Relaxed structures from a DFT study of these cases:
- a 2-atom Zn cluster on Ru(0001), with a quarter layer of O in hcp hollows (2×2)
- a single Zn adatom on Ru(0001), with a quarter layer of O in hcp hollows (2×2)
- a 3-atom Zn cluster on Ru(0001), with a quarter layer of O in hcp hollows (2×2)
- a 4-atom Zn cluster on Ru(0001), with a quarter layer of O in hcp hollows (2×2)
- a 5-atom Zn cluster on Ru(0001), with a quarter layer of O in hcp hollows (2×2)
- a 6-atom Zn cluster on Ru(0001), with a quarter layer of O in hcp hollows (2×2)

They can include metastable forms and reference structures, such as a clean host or a free molecule. Learned potentials proposed many of the starting structures, and made any amorphous part.

A slab (O4Ru64Zn6), relaxed in r2SCAN+rVV10 with the first 32 atoms held:
74
Lattice="10.788 0 0 -5.394 9.3427 0 0 0 26" pbc="T T F"
Ru -0.004 1.56 2
Ru 2.693 1.56 2
Ru 5.39 1.56 2
Ru 8.087 1.56 2
Ru -1.353 3.896 2
Ru 1.344 3.896 2
Ru 4.041 3.896 2
Ru 6.738 3.896 2
Ru -2.701 6.231 2
Ru -0.004 6.231 2
Ru 2.693 6.231 2
Ru 5.39 6.231 2
Ru -4.05 8.567 2
Ru -1.353 8.567 2
Ru 1.344 8.567 2
Ru 4.041 8.567 2
Ru 1.344 0.781 4.126
Ru 4.041 0.781 4.126
Ru 6.738 0.781 4.126
Ru 9.435 0.781 4.126
Ru -0.004 3.117 4.126
Ru 2.693 3.117 4.126
Ru 5.39 3.117 4.126
Ru 8.087 3.117 4.126
Ru -1.353 5.453 4.126
Ru 1.344 5.453 4.126
Ru 4.041 5.453 4.126
Ru 6.738 5.453 4.126
Ru -2.701 7.788 4.126
Ru -0.004 7.788 4.126
Ru 2.693 7.788 4.126
Ru 5.39 7.788 4.126
Ru 8.068 1.548 6.235
Ru -0.003 1.563 6.228
Ru 2.712 1.552 6.246
Ru 5.386 1.561 6.22
Ru -1.356 3.913 6.242
Ru 1.338 3.922 6.242
Ru -2.707 6.23 6.215
Ru 2.686 6.234 6.219
Ru -4.033 8.555 6.23
Ru 4.023 8.554 6.24
Ru 4.041 3.895 6.291
Ru 6.71 3.91 6.264
Ru -0.001 6.203 6.259
Ru 5.383 6.216 6.255
Ru -1.375 8.584 6.259
Ru 1.353 8.576 6.276
Ru 1.33 0.783 8.304
Ru 9.393 0.782 8.273
Ru 0.013 3.113 8.302
Ru 2.65 3.1 8.292
Ru 8.083 3.105 8.3
Ru -0.01 7.789 8.28
Ru 5.385 7.807 8.283
Ru 3.996 0.727 8.38
Ru 6.802 0.732 8.398
Ru 5.377 3.208 8.386
Ru 1.267 5.428 8.378
Ru 4.115 5.408 8.379
Ru 6.646 5.428 8.378
Ru -1.313 5.475 8.386
Ru -2.686 7.807 8.379
Ru 2.681 7.867 8.406
O 5.375 1.583 9.526
O 2.689 6.193 9.526
O -2.814 6.228 9.69
Zn 2.447 0.105 10.39
Zn 4.474 8.706 10.434
Zn 0.396 1.781 10.522
Zn 8.466 1.901 10.509
Zn -0.078 4.398 10.451
Zn 8.139 4.38 10.527
O 9.727 0.903 11.534

A slab (O4Ru64Zn6), relaxed in RPBE with the first 32 atoms held:
74
Lattice="10.788 0 0 -5.394 9.3427 0 0 0 26" pbc="T T F"
Ru -0.004 1.56 2
Ru 2.693 1.56 2
Ru 5.39 1.56 2
Ru 8.087 1.56 2
Ru -1.353 3.896 2
Ru 1.344 3.896 2
Ru 4.041 3.896 2
Ru 6.738 3.896 2
Ru -2.701 6.231 2
Ru -0.004 6.231 2
Ru 2.693 6.231 2
Ru 5.39 6.231 2
Ru -4.05 8.567 2
Ru -1.353 8.567 2
Ru 1.344 8.567 2
Ru 4.041 8.567 2
Ru 1.344 0.781 4.126
Ru 4.041 0.781 4.126
Ru 6.738 0.781 4.126
Ru 9.435 0.781 4.126
Ru -0.004 3.117 4.126
Ru 2.693 3.117 4.126
Ru 5.39 3.117 4.126
Ru 8.087 3.117 4.126
Ru -1.353 5.453 4.126
Ru 1.344 5.453 4.126
Ru 4.041 5.453 4.126
Ru 6.738 5.453 4.126
Ru -2.701 7.788 4.126
Ru -0.004 7.788 4.126
Ru 2.693 7.788 4.126
Ru 5.39 7.788 4.126
Ru 2.696 1.539 6.295
Ru 8.09 1.538 6.31
Ru -0.003 1.556 6.258
Ru 5.394 1.56 6.258
Ru -1.335 3.906 6.323
Ru 1.327 3.904 6.295
Ru 4.059 3.906 6.295
Ru 6.729 3.908 6.306
Ru -2.7 6.23 6.261
Ru -0.009 6.215 6.307
Ru 2.692 6.232 6.258
Ru 5.393 6.21 6.323
Ru -4.032 8.569 6.306
Ru -1.37 8.575 6.323
Ru 1.363 8.578 6.31
Ru 4.024 8.575 6.31
Ru 2.694 3.116 8.334
Ru 1.421 0.747 8.438
Ru 8.073 3.105 8.417
Ru 5.382 3.198 8.439
Ru 1.279 5.404 8.439
Ru 0.014 7.78 8.417
Ru 5.389 7.806 8.417
Ru 3.973 0.782 8.459
Ru 6.756 0.78 8.473
Ru 9.428 0.766 8.473
Ru 0.032 3.176 8.459
Ru -1.285 5.442 8.489
Ru 4.077 5.391 8.459
Ru 6.698 5.399 8.489
Ru 2.686 7.802 8.473
Ru -2.725 7.85 8.489
O 0.138 1.581 9.7
O 5.303 1.67 9.701
O 2.643 6.098 9.7
O -2.7 6.23 9.737
Zn -1.537 3.798 10.621
Zn 5.402 6.439 10.621
Zn -1.176 8.453 10.621
Zn 8.06 1.534 10.721
Zn 1.381 8.553 10.721
Zn 4.036 8.603 10.721

A slab (O4Ru64Zn6), relaxed in PBEsol with the first 32 atoms held:
74
Lattice="10.788 0 0 -5.394 9.3427 0 0 0 26" pbc="T T F"
Ru -0.004 1.56 2
Ru 2.693 1.56 2
Ru 5.39 1.56 2
Ru 8.087 1.56 2
Ru -1.353 3.896 2
Ru 1.344 3.896 2
Ru 4.041 3.896 2
Ru 6.738 3.896 2
Ru -2.701 6.231 2
Ru -0.004 6.231 2
Ru 2.693 6.231 2
Ru 5.39 6.231 2
Ru -4.05 8.567 2
Ru -1.353 8.567 2
Ru 1.344 8.567 2
Ru 4.041 8.567 2
Ru 1.344 0.781 4.126
Ru 4.041 0.781 4.126
Ru 6.738 0.781 4.126
Ru 9.435 0.781 4.126
Ru -0.004 3.117 4.126
Ru 2.693 3.117 4.126
Ru 5.39 3.117 4.126
Ru 8.087 3.117 4.126
Ru -1.353 5.453 4.126
Ru 1.344 5.453 4.126
Ru 4.041 5.453 4.126
Ru 6.738 5.453 4.126
Ru -2.701 7.788 4.126
Ru -0.004 7.788 4.126
Ru 2.693 7.788 4.126
Ru 5.39 7.788 4.126
Ru 2.693 1.539 6.237
Ru 8.085 1.538 6.241
Ru -0.006 1.56 6.212
Ru 5.387 1.563 6.212
Ru 1.323 3.904 6.237
Ru 4.056 3.91 6.238
Ru 6.718 3.914 6.245
Ru -2.704 6.233 6.222
Ru -0.012 6.207 6.246
Ru 2.688 6.232 6.212
Ru -4.027 8.575 6.246
Ru 1.362 8.581 6.241
Ru 4.019 8.579 6.241
Ru -1.334 3.91 6.266
Ru 5.389 6.208 6.266
Ru -1.376 8.578 6.265
Ru 2.691 3.118 8.24
Ru 1.422 0.747 8.334
Ru 6.754 0.78 8.347
Ru 9.42 0.767 8.347
Ru 8.057 3.102 8.303
Ru 5.378 3.207 8.335
Ru 1.27 5.401 8.335
Ru 0.022 7.772 8.304
Ru 2.684 7.809 8.347
Ru 5.388 7.822 8.304
Ru 3.963 0.78 8.353
Ru 0.03 3.185 8.353
Ru -1.284 5.44 8.384
Ru 4.077 5.39 8.353
Ru 6.688 5.398 8.385
Ru -2.728 7.859 8.384
O 0.117 1.578 9.529
O 5.311 1.66 9.53
O 2.643 6.117 9.53
O -2.703 6.232 9.568
Zn -1.566 3.761 10.407
Zn 5.38 6.483 10.407
Zn -1.133 8.45 10.407
Zn 8.065 1.514 10.497
Zn 1.391 8.575 10.497
Zn 4.008 8.607 10.498

A slab (O4Ru64Zn6), relaxed in RPBE with the first 32 atoms held:
74
Lattice="10.788 0 0 -5.394 9.3427 0 0 0 26" pbc="T T F"
Ru -0.004 1.56 2
Ru 2.693 1.56 2
Ru 5.39 1.56 2
Ru 8.087 1.56 2
Ru -1.353 3.896 2
Ru 1.344 3.896 2
Ru 4.041 3.896 2
Ru 6.738 3.896 2
Ru -2.701 6.231 2
Ru -0.004 6.231 2
Ru 2.693 6.231 2
Ru 5.39 6.231 2
Ru -4.05 8.567 2
Ru -1.353 8.567 2
Ru 1.344 8.567 2
Ru 4.041 8.567 2
Ru 1.344 0.781 4.126
Ru 4.041 0.781 4.126
Ru 6.738 0.781 4.126
Ru 9.435 0.781 4.126
Ru -0.004 3.117 4.126
Ru 2.693 3.117 4.126
Ru 5.39 3.117 4.126
Ru 8.087 3.117 4.126
Ru -1.353 5.453 4.126
Ru 1.344 5.453 4.126
Ru 4.041 5.453 4.126
Ru 6.738 5.453 4.126
Ru -2.701 7.788 4.126
Ru -0.004 7.788 4.126
Ru 2.693 7.788 4.126
Ru 5.39 7.788 4.126
Ru 8.077 1.546 6.283
Ru 0 1.558 6.253
Ru 2.714 1.552 6.301
Ru 5.388 1.561 6.266
Ru -1.345 3.913 6.296
Ru 1.335 3.914 6.308
Ru 4.053 3.902 6.331
Ru 6.72 3.907 6.32
Ru -2.702 6.235 6.27
Ru 0 6.218 6.311
Ru 2.696 6.229 6.257
Ru 5.391 6.222 6.332
Ru -4.029 8.556 6.302
Ru -1.367 8.575 6.31
Ru 1.359 8.57 6.31
Ru 4.022 8.564 6.313
Ru 6.795 0.746 8.447
Ru 1.399 0.751 8.399
Ru 9.341 0.761 8.416
Ru 2.701 3.123 8.438
Ru 8.087 3.118 8.378
Ru -0.022 3.198 8.42
Ru -0.005 7.79 8.359
Ru 5.396 7.786 8.433
Ru 4.015 0.744 8.479
Ru 5.396 3.199 8.481
Ru -1.294 5.43 8.46
Ru 1.293 5.44 8.489
Ru 4.112 5.415 8.475
Ru 6.674 5.409 8.479
Ru -2.681 7.84 8.494
Ru 2.679 7.846 8.495
O -0.03 1.553 9.597
O 5.454 1.556 9.689
O -2.674 6.199 9.697
O 2.697 6.231 9.715
Zn 2.68 1.587 10.678
Zn 1.282 3.795 10.684
Zn -4.077 8.629 10.701
Zn 4.108 8.661 10.684
Zn -1.643 3.164 10.798
Zn 0.182 1.49 11.91

A slab (O4Ru64Zn6), relaxed in PBEsol with the first 32 atoms held:
74
Lattice="10.788 0 0 -5.394 9.3427 0 0 0 26" pbc="T T F"
Ru -0.004 1.56 2
Ru 2.693 1.56 2
Ru 5.39 1.56 2
Ru 8.087 1.56 2
Ru -1.353 3.896 2
Ru 1.344 3.896 2
Ru 4.041 3.896 2
Ru 6.738 3.896 2
Ru -2.701 6.231 2
Ru -0.004 6.231 2
Ru 2.693 6.231 2
Ru 5.39 6.231 2
Ru -4.05 8.567 2
Ru -1.353 8.567 2
Ru 1.344 8.567 2
Ru 4.041 8.567 2
Ru 1.344 0.781 4.126
Ru 4.041 0.781 4.126
Ru 6.738 0.781 4.126
Ru 9.435 0.781 4.126
Ru -0.004 3.117 4.126
Ru 2.693 3.117 4.126
Ru 5.39 3.117 4.126
Ru 8.087 3.117 4.126
Ru -1.353 5.453 4.126
Ru 1.344 5.453 4.126
Ru 4.041 5.453 4.126
Ru 6.738 5.453 4.126
Ru -2.701 7.788 4.126
Ru -0.004 7.788 4.126
Ru 2.693 7.788 4.126
Ru 5.39 7.788 4.126
Ru 2.718 1.546 6.238
Ru 8.074 1.541 6.226
Ru -0.003 1.556 6.204
Ru 5.387 1.561 6.22
Ru -1.347 3.918 6.241
Ru 1.336 3.922 6.241
Ru -2.7 6.235 6.224
Ru 2.696 6.229 6.213
Ru -4.023 8.556 6.239
Ru 4.06 3.905 6.264
Ru 6.72 3.906 6.26
Ru 0.001 6.213 6.256
Ru 5.391 6.217 6.266
Ru -1.371 8.576 6.253
Ru 1.362 8.569 6.253
Ru 4.017 8.566 6.253
Ru 6.797 0.742 8.34
Ru 1.397 0.75 8.286
Ru 9.321 0.758 8.311
Ru 2.708 3.129 8.327
Ru 8.089 3.115 8.281
Ru -0.013 3.192 8.291
Ru -0.006 7.788 8.261
Ru 5.403 7.783 8.319
Ru 4.015 0.741 8.368
Ru 5.397 3.205 8.367
Ru -1.292 5.428 8.365
Ru 1.287 5.435 8.382
Ru 4.117 5.413 8.363
Ru 6.668 5.405 8.365
Ru -2.68 7.843 8.388
Ru 2.677 7.849 8.383
O -0.048 1.548 9.429
O 5.451 1.563 9.518
O -2.691 6.205 9.532
O 2.698 6.229 9.543
Zn 2.659 1.588 10.441
Zn -1.425 3.383 10.532
Zn 1.309 3.756 10.464
Zn 4.171 8.629 10.453
Zn -4.102 8.685 10.486
Zn 0.246 1.55 11.561
